[BLYP] copper thiophosphate in P-43m: density of electronic states g(E) within roughly 0.2 eV on either side of the Fermi level = 0.288 states/eV per atom, Hill-averaged shear modulus GH = 28.68 GPa, polycrystalline Young's modulus (Hill) = 74.37 GPa, c11 = 85.73 GPa, c12 = 48.55 GPa, c44 = 38.35 GPa
[DFT-LDA] Ga2Al3As4Bi in R3m (remark: doubtful: it includes the strain energy of another functional's geometry): ΔEf = -0.25 eV/atom
[GGA-PBEsol] NaBC in P-6m2: θD from the mean sound velocity = 998.7 K
[WC] YScPt in P4/nmm: density of electronic states g(E) within roughly 0.2 eV on either side of the Fermi level = 1.688 states/eV per atom
[HSE] Y3CoAl3Sn2 in P-62m: incompressibility = 84 GPa
[r²SCAN+D3(BJ)] SrAgI2Br in C2, on the lattice of BaAgI2Br (remark: without LO-TO splitting): maximum zone-center phonon frequency (no LO-TO splitting) = 131 cm-1
[HSE] SrCa3Te2S2 in Cmmm, -1.5% biaxial strain in the (001) plane: calculated E_gap = 2.59 eV
[GGA-PBEsol] CaPb2MoO6 in C2/m (remark: without LO-TO splitting): maximum zone-center phonon frequency (no LO-TO splitting) = 756 cm-1
[GGA-PBEsol] Li3AgCl4 in R3m: electron effective mass = 0.60 mₑ
[SevenNet-l3i5 (machine-learned potential)] BeZnSe2 in I-42d: mean atomic volume = 20.4 A^3/atom
[HSE] Ag2HgGeS3Te in Cm, +1.5% biaxial strain in the (001) plane: calculated minimum direct band gap = 0.878 eV, strain energy Es = 1.788 meV per atom, mean in-plane stress (negative in compression) = 0.726 GPa
[SOGGA] 3R-silver indium oxide, -1% uniaxial strain along [11-20]: strain energy Es = 0.704 meV per atom, uniaxial stress σ (positive in tension) = -1.323 GPa
[r²SCAN+rVV10] Co2HfGa in P4/mmm (remark: doubtful: the cell and its end members may not have kept one structure): energy of mixing ΔE_mix (reference states: CoGa and CoHf, both in space group Pm-3m) = 18.07 meV per atom
[DFT-LDA] BaMgZnGa2 in I-4m2, +2% uniaxial strain along [110]: calculated E_gap = 0.00 eV
[PET-OMAD-S (machine-learned potential)] CdZn3Se3Te in Cm: incompressibility = 54 GPa
[GGA-PBEsol] Ti6AlGaC2 in Fm-3m: density of electronic states g(E) within roughly 0.4 eV on either side of the Fermi level = 0.650 states/eV per atom, Hill-averaged shear modulus GH = 108.0 GPa, polycrystalline Young's modulus (Hill) = 265.9 GPa, highest Γ-point phonon frequency of the simulation cell = 716.4 cm-1, energy of mixing ΔE_mix (reference states: Ti3AlC and Ti3GaC, both in space group Pm-3m) = 0.702 meV per atom, Poisson's ratio (Voigt–Reuss–Hill average) = 0.231